Calculated properties

## gaseous Sn(GeH3)Cl3, name: trichloro(germyl)tin
G0W0@ωB97X-D3(BJ)//ωB97X-D3(BJ) results
remark: not checked against measurements
binding energy of occupied level 2 (counted from the highest, with levels of like energy grouped): 11.8 eV
binding energy of occupied level 3 (counted from the highest, with levels of like energy grouped): 12.2 eV
binding energy of occupied level 4 (counted from the highest, with levels of like energy grouped): 13.0 eV
binding energy of occupied level 5 (counted from the highest, with levels of like energy grouped): 13.2 eV
binding energy of occupied level 6 (counted from the highest, with levels of like energy grouped): 13.7 eV
binding energy of occupied level 7 (counted from the highest, with levels of like energy grouped): 16.7 eV

## gaseous Al(acac), name: (acetylacetonato)aluminium
G0W0@ωB97X-D3(BJ)//ωB97X-D3(BJ) results
remark: not checked against measurements
binding energy of occupied level 2 (counted from the highest, with levels of like energy grouped): 9.5 eV
binding energy of occupied level 3 (counted from the highest, with levels of like energy grouped): 10.6 eV
binding energy of occupied level 4 (counted from the highest, with levels of like energy grouped): 12.2 eV
binding energy of occupied level 5 (counted from the highest, with levels of like energy grouped): 12.9 eV
binding energy of occupied level 6 (counted from the highest, with levels of like energy grouped): 13.7 eV
binding energy of occupied level 7 (counted from the highest, with levels of like energy grouped): 14.2 eV

## gaseous SnBr4, name: tin tetrabromide
G0W0@ωB97X-D3(BJ)//ωB97X-D3(BJ) results
remark: not checked against measurements
binding energy of occupied level 2 (counted from the highest, with levels of like energy grouped): 11.4 eV
binding energy of occupied level 3 (counted from the highest, with levels of like energy grouped): 11.7 eV
binding energy of occupied level 4 (counted from the highest, with levels of like energy grouped): 13.3 eV
binding energy of occupied level 5 (counted from the highest, with levels of like energy grouped): 16.9 eV
binding energy of occupied level 6 (counted from the highest, with levels of like energy grouped): 24.5 eV
binding energy of occupied level 7 (counted from the highest, with levels of like energy grouped): 25.2 eV

## gaseous AlH2(OSiMe3), name: dihydrido(trimethylsiloxo)aluminium
G0W0@ωB97X-D3(BJ)//ωB97X-D3(BJ) results
remark: not checked against measurements
binding energy of occupied level 2 (counted from the highest, with levels of like energy grouped): 11.3 eV
binding energy of occupied level 3 (counted from the highest, with levels of like energy grouped): 12.6 eV
binding energy of occupied level 4 (counted from the highest, with levels of like energy grouped): 12.7 eV
binding energy of occupied level 5 (counted from the highest, with levels of like energy grouped): 12.9 eV
binding energy of occupied level 6 (counted from the highest, with levels of like energy grouped): 13.6 eV
binding energy of occupied level 7 (counted from the highest, with levels of like energy grouped): 13.9 eV

## gaseous In(OMe)3, name: trimethoxoindium
G0W0@ωB97X-D3(BJ)//ωB97X-D3(BJ) results
remark: not checked against measurements
binding energy of occupied level 2 (counted from the highest, with levels of like energy grouped): 10.7 eV
binding energy of occupied level 3 (counted from the highest, with levels of like energy grouped): 11.6 eV
binding energy of occupied level 4 (counted from the highest, with levels of like energy grouped): 14.4 eV
binding energy of occupied level 5 (counted from the highest, with levels of like energy grouped): 14.7 eV
binding energy of occupied level 6 (counted from the highest, with levels of like energy grouped): 15.3 eV
binding energy of occupied level 7 (counted from the highest, with levels of like energy grouped): 15.4 eV

## gaseous ZnMe(GeH3), name: (germyl)(methyl)zinc
G0W0@ωB97X-D3(BJ)//ωB97X-D3(BJ) results
remark: not checked against measurements
binding energy of occupied level 2 (counted from the highest, with levels of like energy grouped): 11.5 eV
binding energy of occupied level 3 (counted from the highest, with levels of like energy grouped): 11.8 eV
binding energy of occupied level 4 (counted from the highest, with levels of like energy grouped): 13.7 eV
binding energy of occupied level 5 (counted from the highest, with levels of like energy grouped): 16.7 eV
binding energy of occupied level 6 (counted from the highest, with levels of like energy grouped): 17.0 eV
binding energy of occupied level 7 (counted from the highest, with levels of like energy grouped): 18.0 eV

## gaseous MgCpPh, name: (cyclopentadienyl)(phenyl)magnesium
G0W0@ωB97X-D3(BJ)//ωB97X-D3(BJ) results
remark: not checked against measurements
binding energy of occupied level 2 (counted from the highest, with levels of like energy grouped): 9.1 eV
binding energy of occupied level 3 (counted from the highest, with levels of like energy grouped): 9.1 eV
binding energy of occupied level 4 (counted from the highest, with levels of like energy grouped): 11.6 eV
binding energy of occupied level 5 (counted from the highest, with levels of like energy grouped): 12.0 eV
binding energy of occupied level 6 (counted from the highest, with levels of like energy grouped): 13.0 eV
binding energy of occupied level 7 (counted from the highest, with levels of like energy grouped): 13.3 eV

## gaseous SbCl5, name: antimony pentachloride
G0W0@ωB97X-D3(BJ)//ωB97X-D3(BJ) results
remark: not checked against measurements
binding energy of occupied level 2 (counted from the highest, with levels of like energy grouped): 12.2 eV
binding energy of occupied level 3 (counted from the highest, with levels of like energy grouped): 12.4 eV
binding energy of occupied level 4 (counted from the highest, with levels of like energy grouped): 12.7 eV
binding energy of occupied level 5 (counted from the highest, with levels of like energy grouped): 13.0 eV
binding energy of occupied level 6 (counted from the highest, with levels of like energy grouped): 13.5 eV
binding energy of occupied level 7 (counted from the highest, with levels of like energy grouped): 15.4 eV

## gaseous SnF(dmamp), name: (1-dimethylamino-2-methyl-2-propoxo)fluorotin
G0W0@ωB97X-D3(BJ)//ωB97X-D3(BJ) results
remark: not checked against measurements
binding energy of occupied level 2 (counted from the highest, with levels of like energy grouped): 9.4 eV
binding energy of occupied level 3 (counted from the highest, with levels of like energy grouped): 10.1 eV
binding energy of occupied level 4 (counted from the highest, with levels of like energy grouped): 11.1 eV
binding energy of occupied level 5 (counted from the highest, with levels of like energy grouped): 12.4 eV
binding energy of occupied level 6 (counted from the highest, with levels of like energy grouped): 12.6 eV
binding energy of occupied level 7 (counted from the highest, with levels of like energy grouped): 13.0 eV

## gaseous AlH(OH2), name: aquahydridoaluminium
G0W0@ωB97X-D3(BJ)//ωB97X-D3(BJ) results
remark: not checked against measurements; a structure keeps a stray imaginary mode
binding energy of occupied level 2 (counted from the highest, with levels of like energy grouped): 11.5 eV
binding energy of occupied level 3 (counted from the highest, with levels of like energy grouped): 14.5 eV
binding energy of occupied level 4 (counted from the highest, with levels of like energy grouped): 17.5 eV
binding energy of occupied level 5 (counted from the highest, with levels of like energy grouped): 20.9 eV
binding energy of occupied level 6 (counted from the highest, with levels of like energy grouped): 34.2 eV

## gaseous ZnMe2(PH3), name: dimethyl(phosphine)zinc
G0W0@ωB97X-D3(BJ)//ωB97X-D3(BJ) results
remark: not checked against measurements
binding energy of occupied level 2 (counted from the highest, with levels of like energy grouped): 9.8 eV
binding energy of occupied level 3 (counted from the highest, with levels of like energy grouped): 11.9 eV
binding energy of occupied level 4 (counted from the highest, with levels of like energy grouped): 12.9 eV
binding energy of occupied level 5 (counted from the highest, with levels of like energy grouped): 13.3 eV
binding energy of occupied level 6 (counted from the highest, with levels of like energy grouped): 14.3 eV
binding energy of occupied level 7 (counted from the highest, with levels of like energy grouped): 14.3 eV

## gaseous SnMe3(GeH3), name: (germyl)trimethyltin
G0W0@ωB97X-D3(BJ)//ωB97X-D3(BJ) results
remark: not checked against measurements
binding energy of occupied level 2 (counted from the highest, with levels of like energy grouped): 10.2 eV
binding energy of occupied level 3 (counted from the highest, with levels of like energy grouped): 12.0 eV
binding energy of occupied level 4 (counted from the highest, with levels of like energy grouped): 13.9 eV
binding energy of occupied level 5 (counted from the highest, with levels of like energy grouped): 14.2 eV
binding energy of occupied level 6 (counted from the highest, with levels of like energy grouped): 14.9 eV
binding energy of occupied level 7 (counted from the highest, with levels of like energy grouped): 18.1 eV

## gaseous GaH2(NHtBu), name: (tert-butylamido)dihydridogallium
G0W0@ωB97X-D3(BJ)//ωB97X-D3(BJ) results
remark: not checked against measurements
binding energy of occupied level 2 (counted from the highest, with levels of like energy grouped): 11.0 eV
binding energy of occupied level 3 (counted from the highest, with levels of like energy grouped): 11.2 eV
binding energy of occupied level 4 (counted from the highest, with levels of like energy grouped): 12.2 eV
binding energy of occupied level 5 (counted from the highest, with levels of like energy grouped): 13.2 eV
binding energy of occupied level 6 (counted from the highest, with levels of like energy grouped): 13.2 eV
binding energy of occupied level 7 (counted from the highest, with levels of like energy grouped): 13.9 eV

## gaseous SnH3(SMe), name: trihydrido(methanethiolato)tin
G0W0@ωB97X-D3(BJ)//ωB97X-D3(BJ) results
remark: not checked against measurements
binding energy of occupied level 2 (counted from the highest, with levels of like energy grouped): 10.5 eV
binding energy of occupied level 3 (counted from the highest, with levels of like energy grouped): 11.9 eV
binding energy of occupied level 4 (counted from the highest, with levels of like energy grouped): 12.1 eV
binding energy of occupied level 5 (counted from the highest, with levels of like energy grouped): 12.9 eV
binding energy of occupied level 6 (counted from the highest, with levels of like energy grouped): 15.1 eV
binding energy of occupied level 7 (counted from the highest, with levels of like energy grouped): 17.0 eV

## gaseous SnMe3(CH2SiMe3), name: trimethyl(trimethylsilylmethyl)tin
G0W0@ωB97X-D3(BJ)//ωB97X-D3(BJ) results
remark: not checked against measurements
binding energy of occupied level 2 (counted from the highest, with levels of like energy grouped): 10.0 eV
binding energy of occupied level 3 (counted from the highest, with levels of like energy grouped): 10.7 eV
binding energy of occupied level 4 (counted from the highest, with levels of like energy grouped): 11.4 eV
binding energy of occupied level 5 (counted from the highest, with levels of like energy grouped): 13.5 eV
binding energy of occupied level 6 (counted from the highest, with levels of like energy grouped): 13.7 eV
binding energy of occupied level 7 (counted from the highest, with levels of like energy grouped): 14.1 eV

## gaseous SnH2(py), name: dihydrido(pyridine)tin
G0W0@ωB97X-D3(BJ)//ωB97X-D3(BJ) results
remark: not checked against measurements
binding energy of occupied level 2 (counted from the highest, with levels of like energy grouped): 9.6 eV
binding energy of occupied level 3 (counted from the highest, with levels of like energy grouped): 10.5 eV
binding energy of occupied level 4 (counted from the highest, with levels of like energy grouped): 11.4 eV
binding energy of occupied level 5 (counted from the highest, with levels of like energy grouped): 11.5 eV
binding energy of occupied level 6 (counted from the highest, with levels of like energy grouped): 13.9 eV
binding energy of occupied level 7 (counted from the highest, with levels of like energy grouped): 14.1 eV